Computed values

- monoclinic Y8Pd2Au (C2/m): r²SCAN Drude plasma frequency 2.20 eV, v_F,rms 2.28 ×10⁵ m/s, product of resistivity and mean free path 24.6 ×10⁻¹⁶ Ω m², plasma frequency along the direction where it is lowest 1.86 eV, maximum Drude plasma frequency 2.49 eV, ρλ product along the best axis 19.6 ×10⁻¹⁶ Ω m²
- Na2AgSnCl6 (R3): r2SCAN+rVV10 Drude plasma frequency 1.61 eV, v_F,rms 2.92 ×10⁵ m/s, product of resistivity and mean free path 55.8 ×10⁻¹⁶ Ω m², plasma frequency along the direction where it is lowest 1.42 eV, maximum Drude plasma frequency 1.94 eV, ρλ product along the best axis 39.9 ×10⁻¹⁶ Ω m²
- orthorhombic TaMo7 (Pmmm): r²SCAN Drude plasma frequency 7.52 eV, v_F,rms 8.36 ×10⁵ m/s, product of resistivity and mean free path 7.67 ×10⁻¹⁶ Ω m², plasma frequency along the direction where it is lowest 7.32 eV, maximum Drude plasma frequency 7.64 eV, ρλ product along the best axis 7.43 ×10⁻¹⁶ Ω m²
- monoclinic Pd5Au7 (C2/m): r²SCAN Drude plasma frequency 5.58 eV, v_F,rms 7.59 ×10⁵ m/s, product of resistivity and mean free path 12.3 ×10⁻¹⁶ Ω m², plasma frequency along the direction where it is lowest 4.91 eV, maximum Drude plasma frequency 5.98 eV, ρλ product along the best axis 9.92 ×10⁻¹⁶ Ω m²